crystal & space group & method & m$_{e}$* [m_e] \\
\hline
ZrGeO$_{4}$ & #119 & PBEsol & 0.60 \\